Simulation summary

the ionizing collision of an electron with a free MoOCl₃ molecule producing MoCl₃ + O⁺ + 2e was studied in B2GP-PLYP-D3(BJ)//ωB97X-D3(BJ) (remark: not checked against measurements), where its thermochemical onset at 0 K equals 19.99 eV.
An O atom (bonded to Mo; accepting an H bond from O) of intact adsorbed MoO2Cl2 on surface-hydroxylated m-ZrO₂(1̄11) (4.5 OH_br/nm²) (coverage 0.75 per nm²) was studied in PBEsol ΔSCF on r2SCAN+rVV10 geometries (remark: not checked against measurements; a bond of the surface opens), where its O 1s BE shift (reference: O attached to Mo in MoO₂Cl₂ vapor) equals -2.78 eV.
Ti substituting for one Al atom at a depth of 4.1 Å in Al/Co-terminated CoAl(110) was studied in rev-vdW-DF2, where its height h of Ti above the top atoms of the bare surface equals -4.09 Å, its distance of Ti from the ideal lattice position equals 0.03 Å, its shortest d(Ti–Co) equals 2.43 Å, its shortest d(Ti–Al) equals 2.84 Å, its Bader charge on Ti equals 1.20 e and its maximum host-atom displacement Δr_max equals 0.05 Å.
Within r2SCAN meta-GGA, an O atom (bonded to 3 In and 1 Zn at 2.09 to 2.28 Å) in amorphous 5:1:6 indium-gallium-zinc oxide (defect-free, quenched sample 3) (remark: such values missed their lab check; a learned potential made the glass) is found to have a NQCC C_Q for ¹⁷O of -1.18 MHz and an electric field gradient asymmetry parameter of 0.48.
a single Ir adatom on Cu(111) under 1.5% of biaxial tension was studied in GGA-PBEsol (remark: not checked against measurements; functionals disagree on its spin), where its lowest hopping diffusion barrier equals 0.089 eV.
A vacant Sc site at the coherent twin boundary lying on the (111) plane in scandium trialuminide [#221] (a mirror twin) was studied in PBEsol on rescaled r2SCAN geometries (VASP) (remark: not checked against measurements; the reference site may not be converged), where its E_seg at the site nearest the fault plane, negative for binding equals -0.090 eV and its minimum segregation energy among sites near the fault, negative if attractive equals -0.145 eV.
An O atom (bonded to 2 Ga and 1 Zn; 3.91 Å from the defect) at an O vacancy (charge +2; the missing O was bonded to 2 Ga and 1 Zn; nearest metals Zn at 1.9 Å, Ga at 2.1 Å, Ga at 2.7 Å, In at 3.6 Å and Ga at 3.8 Å) in amorphous InGaZnO₄ was studied in r2SCAN meta-GGA (remark: not checked against measurements; a learned potential made the glass; includes a lasting rearrangement of the glass; without the cell's charged background, about 0.2 eV higher per unit of positive charge; with the core hole its sign may differ), where its initial-state oxygen 1s core-electron binding energy minus its mean value in the film without defects equals 0.46 eV and its initial-state O 1s core-level binding energy shift relative to the same atom in the defect-free structure equals -0.23 eV.
An In atom (bonded to 6 O at 2.11 to 2.29 Å) in amorphous indium-zinc oxide (5:1 In:Zn) (defect-free, quenched sample 2) was studied in LAK on r2SCAN geometries (remark: such values missed their lab check, which had only other elements; a learned potential made the glass), where its C_Q (e²qQ/h) of ¹¹⁵In equals -142 MHz.